DFT results

wurtzite CoO(0001) with 5.7 bridging OH per nm² (a model of cobalt's native oxide), tetrakis(dimethylamido)hafnium adsorbed on a full inhibitor layer of (dimethylamino)trimethylsilane (bound by SiMe3(NMe2) + H* → SiC3H9* + C2H7N; 2.8 per nm²), 1.40 nm² cell | transition-state theory on optB88-vdW//r2SCAN+rVV10 (remark: not checked against measurements; this method nearly closes the oxide's gap; with estimated vibrations) | log10[k_des,mol (s⁻¹)] at 150 °C: 11.0 | log10[k_des,mol (s⁻¹)] at 250 °C: 12.5
(110) face of molybdenum with a half monolayer of atomic oxygen adsorbed in threefold hollow positions (2×1 periodicity), MoO2Cl2 adsorbed on a full inhibitor layer of aniline (bound by aniline → C6H6N* + ½ H2; 3.9 per nm²), 1.82 nm² surface unit cell | transition-state theory on r2SCAN+rVV10 (remark: not checked against measurements; with estimated vibrations) | log10[k_des,mol (s⁻¹)] at 250 °C: 12.4
amorphous Si3N4, surface groups: 4.3 NH2/nm² + 4.3 NH/nm², tricarbonyl(trimethylenemethane)ruthenium adsorbed on a full inhibitor layer of pinacolborane (bound by HBpin + H* → BC6H12O2* + H2; 1.7 per nm²), 1.16 nm² surface unit cell | transition-state theory on HSE06-D3(BJ)//r2SCAN+rVV10 (remark: not checked against measurements; one patch of a glass that a learned potential made; the slab has a lower form; with estimated vibrations) | log10[k_des,mol (s⁻¹)] at 150 °C: 12.1
amorphous MoO3 with 4.1 OH per nm² (a model of molybdenum's native oxide), carrying the product of O-H* + Ru(C6H6)(chd) → O-Ru(C6H6)(chd·H)*, H2 adsorbed, 1.46 nm² surface unit cell | transition-state theory on optB88-vdW//r2SCAN+rVV10 (remark: not checked against measurements; one patch of a glass that a learned potential made; the precursor's own reaction is doubtful) | log10[k_des,mol (s⁻¹)] at 150 °C: 12.9 | log10[k_des,mol (s⁻¹)] at 250 °C: 13.0 | log10[k_des,mol (s⁻¹)] at 450 °C: 13.2
clean Cu(100) surface, tetrakis(dimethylamido)hafnium adsorbed on a full inhibitor layer of butanethiol (bound by BuSH → C4H9S* + ½ H2; 5.9 per nm²), less one molecule per cell,, 1.01 nm² surface unit cell | transition-state theory on r2SCAN+rVV10 (remark: not checked against measurements; the reference layer relaxed to a lower form; with estimated vibrations) | log10[k_des,mol (s⁻¹)] at 150 °C: 12.4
amorphous Al2O3 with 7.2 OH per nm², carrying the product of O-H* + RuCpEt(CO)2 → O-RuEt(CO)2* + CpH, H2 adsorbed, 1.11 nm² surface unit cell | transition-state theory on optB88-vdW//r2SCAN+rVV10 (remark: not checked against measurements; one patch of a glass that a learned potential made; the precursor's own reaction is doubtful; the slab has a lower form) | log10[k_des,mol (s⁻¹)] at 150 °C: 12.5 | log10[k_des,mol (s⁻¹)] at 250 °C: 12.5 | log10[k_des,mol (s⁻¹)] at 350 °C: 12.5 | log10[k_des,mol (s⁻¹)] at 450 °C: 12.5
clean (100) surface of TiN, (cyclopentadienyl)tris(dimethylamido)zirconium adsorbed on a full inhibitor layer of aniline (bound by aniline → C6H6N* + ½ H2; 4.5 per nm²), less one molecule per cell,, 1.78 nm² surface unit cell | transition-state theory on rev-vdW-DF2//r2SCAN+rVV10 (remark: not checked against measurements; with estimated vibrations) | log10[k_des,mol (s⁻¹)] at 150 °C: 11.9
(101) face of α-cristobalite (SiO2) bearing 4.9 chlorine atoms per square nanometer, tetrakis(ethylmethylamido)hafnium adsorbed, 1.63 nm² surface unit cell | transition-state theory on rev-vdW-DF2//r2SCAN+rVV10 (remark: not checked against measurements) | log10[k_des,mol (s⁻¹)] at 150 °C: 12.9
clean Ru(0001) surface, bis(ethylcyclopentadienyl)ruthenium adsorbed on a full inhibitor layer of butylsilane (bound by SiH3(nBu) → SiC4H10* + H2; 6.3 per nm²), less one molecule per cell,, 1.57 nm² surface unit cell | transition-state theory on optB88-vdW//r2SCAN+rVV10 (remark: not checked against measurements; the reference layer relaxed to a lower form; with estimated vibrations) | log10[k_des,mol (s⁻¹)] at 150 °C: 9.2 | log10[k_des,mol (s⁻¹)] at 250 °C: 11.0 | log10[k_des,mol (s⁻¹)] at 350 °C: 12.1
amorphous HfO2 with 6.7×10¹⁴ OH/cm², HfCl4 adsorbed on a full inhibitor layer of isopropanol (bound by iPrOH + OH* → C3H7O* + H2O; 5.0 per nm²), 1.19 nm² surface unit cell | transition-state theory on r2SCAN+rVV10 (remark: not checked against measurements; one patch of a glass that a learned potential made; with estimated vibrations) | log10[k_des,mol (s⁻¹)] at 150 °C: 12.4
O-bound tris(dimethylamido)molybdenum fragment from the reaction of Mo(NMe2)4 with surface O-H (byproduct HNMe2) on amorphous TiO2 having 4.1 OH per nm², H2 adsorbed, 1.46 nm² surface unit cell | transition-state theory on rev-vdW-DF2//r2SCAN+rVV10 (remark: not checked against measurements; one patch of a glass that a learned potential made; the precursor's own reaction is doubtful) | log10[k_des,mol (s⁻¹)] at 150 °C: 12.8 | log10[k_des,mol (s⁻¹)] at 250 °C: 12.8 | log10[k_des,mol (s⁻¹)] at 350 °C: 12.7 | log10[k_des,mol (s⁻¹)] at 450 °C: 12.6
clean W(110) surface, bis(cyclopentadienyl)dihydridomolybdenum adsorbed on a full inhibitor layer of butanethiol (bound by BuSH → C4H9S* + ½ H2; 6.1 per nm²), 1.48 nm² surface unit cell | transition-state theory on optB88-vdW//r2SCAN+rVV10 (remark: not checked against measurements; with estimated vibrations) | log10[k_des,mol (s⁻¹)] at 150 °C: 12.5
OH/H-terminated Si0.5Ge0.5(100) (Si-OH and Ge-H on every dimer, alternating from side to side along the row), tetrakis(dimethylamido)hafnium adsorbed on a full inhibitor layer of (dimethylamino)trimethylsilane (bound by SiMe3(NMe2) + H* → SiC3H9* + C2H7N; 3.3 per nm²), 1.22 nm² surface unit cell | transition-state theory on optB88-vdW//r2SCAN+rVV10 (remark: not checked against measurements; one random arrangement of the alloy; with estimated vibrations) | log10[k_des,mol (s⁻¹)] at 150 °C: 10.6 | log10[k_des,mol (s⁻¹)] at 250 °C: 12.3
hydrogen-terminated silicon (110) surface with one H atom on each topmost Si, Si3H8 adsorbed, 1.25 nm² surface unit cell | transition-state theory on ωB97M-V//r2SCAN+rVV10 (remark: not checked against measurements) | log10[k_des,mol (s⁻¹)] at 150 °C: 12.3